DFT results

Crystal, Space group, Functional, Result
tetragonal Y₄Ni₃Ru, "P4/mmm, No. 123", r²SCAN, average atomic basin volume of yttrium from Bader analysis 15.3 Å³; average atomic basin volume of nickel from Bader analysis 22.4 Å³; average atomic basin volume of ruthenium from Bader analysis 25.3 Å³
ε-Au₃In, -, r²SCAN, plasma frequency ωp 8.12 eV; root-mean-square Fermi velocity 12.7 ×10⁵ m/s; resistivity–mean free path product (ρλ) 9.82 ×10⁻¹⁶ Ω m²; lowest free-carrier plasma energy 7.61 eV; largest principal plasma frequency 8.86 eV; ρλ along the most favorable axis 8.50 ×10⁻¹⁶ Ω m²
monoclinic Ag₃HgCl₆, "P2₁/c, No. 14", r2SCAN+rVV10, DOS at EF with SOC 0.56 per eV per atom
orthorhombic MnCo₃, "Immm, No. 71", r²SCAN, theoretical VBM–CBM gap 0.00 eV